DFT results

1. Y2Zn5Al [Cmcm]: r²SCAN resistivity times mean free path along worst axis 30.1 ×10⁻¹⁶ Ω m²
2. As2CrRh [Pmn21]: r²SCAN resistivity times mean free path along worst axis 27.5 ×10⁻¹⁶ Ω m², spin polarisation of current -12 %